Computed values

| compound | symmetry | system | theory | remark | result |
|---|---|---|---|---|---|
| (CH3)3CNH2 adsorbed on Al-terminated Al3Ta(110) precovered with 17.2 Al per nm² | - | 1.4 nm² cell | RPBE//rev-vdW-DF2 | the same calculation in rev-vdW-DF2 missed its lab check on clean surfaces | adsorption energy E_ads (negative = bound) -0.28 eV; change in adsorption energy relative to the clean surface (positive = weaker binding) 0.16 eV |
| zinc-blende GaP | F-43m | Mg on Ga's site next to interstitial H, charge 0, atom: P with 3 Ga at 2.32 to 2.34 Å and 1 Mg at 2.39 Å, 2.4 Å from the defect | r²SCAN ΔSCF | such values missed their lab check, which had only other elements; one k-point can split like atoms by about 0.3 eV | ΔE_B(P 2p) relative to the perfect crystal -0.48 eV; initial-state component of the phosphorus 2p XPS chemical shift, referenced to the defect-free host -0.59 eV; final-state contribution to the P 2p core-level shift relative to the perfect crystal 0.11 eV |
| monoclinic gallium sesquioxide | - | substitutional Ag impurity at the Ga site, charge +1, spin 1/2, on the Ga site with 6 O at a mean 2.00 Å, about C1 symmetry, nucleus: Ga with 6 O at 1.91 to 2.13 Å, 1.95 Å from the atom with the most spin | r²SCAN on HSE06 geometries | - | ⁶⁹Ga quadrupolar coupling constant C_Q 8.13 MHz; net unpaired spin inside the atomic Voronoi polyhedron -0.002 electrons |
| amorphous In-Ga oxide (In:Ga = 1:5) | - | nearest metal to an H on metal at interstitial H (charge -1) | LAK ΔSCF on r²SCAN geometries | not checked against measurements; a learned potential made the glass; some sites include a lasting rearrangement of the glass; most sites probably have a lower form | Ga 2p XPS BE shift variability between sites where the probed atom is Ga (1 SD, n = 29) 0.24 eV |
| a-Ga-Zn-O (cation ratio Ga:Zn = 1:5) | - | O atom (bonded to 2 Ga and 1 Zn; 2.97 Å from the defect) at an O vacancy (charge 0; the missing O was bonded to 2 Ga and 1 Zn; nearest metals Ga at 1.6 Å, Ga at 1.8 Å, Zn at 2.5 Å, Zn at 3.0 Å and Zn at 3.4 Å) | HSE06 on r²SCAN geometries | such values missed their lab check; a learned potential made the glass | C_Q (e²qQ/h) of ¹⁷O -3.69 MHz |
| N2 adsorbed on Ru(0001) precovered with 1.3 cod per nm² | - | 1.59 nm² cell, cod: 1,5-cyclooctadiene | rev-vdW-DF2 | - | nearest-neighbour N_ads–Ru_surf distance 1.95 Å; adsorbate N–N bond length 1.12 Å |
| a-Ga-Zn-O (cation ratio Ga:Zn = 5:1) | - | O atom (bonded to 3 Ga at 1.82 to 2.12 Å), pristine, quenched model 5 | DFT-r2SCAN | such values missed their lab check; a learned potential made the glass | C_Q (e²qQ/h) of ¹⁷O 5.29 MHz; electric field gradient asymmetry parameter 0.26 |
| MgAl2O4 spinel | Fd-3m | Ta on Mg's site | DFT-HSE06 | spin-orbit coupling matters here, and is left out; less sure for a partly filled d or f shell; the host's gap may be too narrow | acceptor level (0/−1) above E_v 6.78 eV; acceptor level (0/−1) below E_c 0.41 eV |
| GaN(0001) with F:Ga(top) = 3:4 | - | ligand transfer F* + SiCl2(CH3)2 → Cl* + SiFCl(CH3)2, which hands Cl to a top Ga atom (originally bonded to 3 N and 3 F), 1.40 nm^2 surface supercell | transition-state theory on RPBE//r²SCAN+rVV10 | r2SCAN+rVV10 missed its lab check on barriers; a higher saddle may lie on the way; other bonds change too; the polar slab has an unscreened field | lg(k/s⁻¹) at 150 °C, reactant already adsorbed 8.5 |
| gaseous TMCTS | - | name: 2,4,6,8-tetramethylcyclotetrasiloxane | binary-encounter-Bethe (BEB) theory on G0W0 levels//ωB97X-D3(BJ) | not checked against measurements | electron-impact total ionization cross section (TICS) at 100 eV 30.7 Å²; electron-impact total ionization cross section (TICS) at 200 eV 24.5 Å²; electron-impact total ionization cross section (TICS) at 500 eV 14.4 Å²; electron-impact total ionization cross section (TICS) at 1000 eV 8.77 Å² |
| hydroxylated monoclinic HfO₂(-111) with 2.3 singly coordinated (terminal) OH, 2.3 bridging OH and 2.3 H₂O per nm² | - | reaction O-H* + SiH2(NEt2)2 → O-SiH2(NEt2)* + HNEt2 (first ligand exchange), periodic surface cell, 1.31 nm² | r²SCAN+rVV10 | - | ZPE correction to the adsorption energy of the unreacted adsorbed state 0.02 eV |
| 4H-SiC | P63mc | P on Si's site next to S on C's site, in its lowest form at each charge | DFT-HSE06 | not checked against measurements | algebraically smallest eigenvalue of P_ij, the elastic dipole tensor, in the +1 charge state with E_F at the valence-band edge (positive if the crystal expands) 8.1 eV; middle eigenvalue of the elastic dipole tensor, charge state +1, E_F at the valence band maximum (positive for lattice expansion) 12.6 eV; maximum eigenvalue of the elastic dipole tensor P_ij for q = +1 and E_F = E_VBM (positive = expansive) 21.3 eV |